We ran rVV10 on Ir on the Ti site in 1T-titanium diselenide (1-in-9 replacement) and found that its substitution energy is 2.61 eV.

We ran HSE06 on Cr substituting for W in WRh3 (P63/mmc) (1 in 6) and found that its substitution energy is 0.68 eV.

When As on the Sb site in PtFeTi2Sb2 (Fdd2, No. 43) (1-in-8 replacement) is calculated with vdW-DF-C09 (remark: doubtful: it includes the strain energy of another functional's geometry), the substitution energy is -0.20 eV.

We ran PET-OMat-S (machine-learned potential) on Zn on the Ga site in GaAu3Sr2 (Pmm2, No. 25) (1-in-4 replacement) and found that its substitution energy is 0.24 eV.

When Rb on the Ba site in BaSbSe2F (P2_1/c, No. 14) (1-in-8 replacement) is calculated with vdW-DF-cx (remark: doubtful: it includes the strain energy of another functional's geometry), the substitution energy is 3.75 eV.

When Te on the I site in a sheet of RhClI2 (1-in-16 replacement) is calculated with PET-OMat-S (machine-learned potential), the substitution energy is 0.62 eV.

When Zn on the Al site in AlAu2Pd2 (I4/mmm, No. 139) (1-in-5 replacement) is calculated with SevenNet-0 (machine-learned potential), the substitution energy is 1.05 eV.

We ran r²SCAN on Ge on the In site in In2Cu9Ti (R-3m, No. 166) (1-in-8 replacement) (remark: doubtful) and found that its substitution energy is 0.59 eV.

When Pd on the Si site (9-fold site) in pentatantalum trisilicide (Fmmm, No. 69) (1-in-12 replacement) is calculated with PET-OMat-S (machine-learned potential), the substitution energy is 1.57 eV.

We ran r²SCAN+rVV10 on Re substituting for Nb (7-fold site) in Nb5Se4 (I4/m) (1 in 15) (remark: doubtful: it includes the strain energy of another functional's geometry) and found that its substitution energy is 2.50 eV.

When Pt on the Rh site in BiRhSe (P2_13, No. 198) (1-in-8 replacement) is calculated with r²SCAN, the substitution energy is 0.27 eV.

We ran r²SCAN on Ga on the B site in AlTaB (C2/c, No. 15) (1-in-10 replacement) and found that its substitution energy is 2.82 eV.

We ran r²SCAN+rVV10 on Ni on the Hf site (4-fold site) in Hf3Ge2 (P4/mbm, No. 127) (1-in-18 replacement) (remark: doubtful: it includes the strain energy of another functional's geometry) and found that its substitution energy is 1.80 eV.

We ran PBEsol on Cu substituting for V (site 1 of 3) in V5S8 (C2/m) (1 in 10) and found that its substitution energy is 2.20 eV.

We ran PET-OMAD-S (machine-learned potential) on As on the Si site (next to 3 Co and 1 Ni) in NiCoTaSi3 (R3m, No. 160) (1-in-12 replacement) and found that its substitution energy is 0.85 eV.

When Zr on the Al site in barium aluminate (P6_322, No. 182) (1-in-12 replacement) is calculated with r²SCAN (remark: doubtful: two programs disagree under PBEsol), the substitution energy is 1.77 eV.

When O on the As site in Ga4InP3As2 (I-4m2, No. 119) (1-in-6 replacement) is calculated with r²SCAN+rVV10, the substitution energy is -1.24 eV.

We ran r²SCAN+SOC on Sn on the Ga site in GaPtHf (P-62c, No. 190) (1-in-12 replacement) (remark: doubtful: it includes the strain energy of another functional's geometry) and found that its substitution energy is 0.59 eV.

When Cl on the S site (next to 3 Mo) in MoTaS4 (P-6m2, No. 187) (1-in-16 replacement) is calculated with PET-MAD-S 1.6 (machine-learned potential) (remark: doubtful: it includes the strain energy of another functional's geometry), the substitution energy is 0.49 eV.

When As on the Si site in PtY3Mg3Si2 (P31m, No. 157) (1-in-12 replacement) is calculated with MS0 (remark: doubtful: it includes the strain energy of another functional's geometry), the substitution energy is -1.39 eV.

We ran r²SCAN+D3(BJ) on As substituting for Se (site 1 of 4) in Ti2Sn3S6Se4 (P3m1) (1 in 12) and found that its substitution energy is 1.72 eV.

When Ti substituting for W in Ba2WO5 (Pnma) (1 in 4) is calculated with r²SCAN+D3(BJ)-ATM, the substitution energy is 1.98 eV.

We ran r²SCAN on Ge substituting for Al (next to 6 Al, 4 Co, 2 Ni and 2 Ru) in Ru2Co3NiAl6 (Pmmm) (1 in 12) and found that its substitution energy is 0.95 eV.

We ran PBEsol on Pt substituting for Au in La2AuGe (P4/mmm) (1 in 8) and found that its substitution energy is -0.44 eV.

When Sr on the Zr site (8-fold site) in Zr3GeO8 (I-42m, No. 121) (1-in-6 replacement) is calculated with LDA (remark: doubtful: it includes the strain energy of another functional's geometry), the substitution energy is 7.31 eV.

We ran r²SCAN on Pt on the Ag site in TaAgS3 (Cmcm, No. 63) (1-in-6 replacement) and found that its substitution energy is 1.13 eV.

When Pb substituting for Mo in TaMo2 (I4/mmm) (1 in 18) is calculated with HSE06 (remark: doubtful), the substitution energy is 3.05 eV.

We ran r²SCAN on In on the Ge site (9-fold site) in Co2NiGe2 (Pmma, No. 51) (1-in-12 replacement) and found that its substitution energy is 0.83 eV.

When C on the As site in AlIn3N3As (Pm, No. 6) (1-in-4 replacement) is calculated with HSE06, the substitution energy is 0.88 eV.

We ran vdW-DF2 on Cd on the In site (site 1 of 5) in In9Cu11 (P2/m, No. 10) (1-in-18 replacement) (remark: doubtful: it includes the strain energy of another functional's geometry) and found that its substitution energy is -0.26 eV.

We ran PBEsol on Hf on the Sc site in AuScBa (P4/nmm, No. 129) (1-in-8 replacement) and found that its substitution energy is 0.59 eV.

When Mo on the Nb site (site 1 of 5) in Nb10Ti (C2/m, No. 12) (1-in-30 replacement) is calculated with r²SCAN, the substitution energy is -0.24 eV.